Crystal	Space group	Case	Functional	Substitution energy [eV]
Sc5Ge3	Fmmm	Mo substituting for Sc (14-fold site), 1 in 20	DFT (r2SCAN)	0.9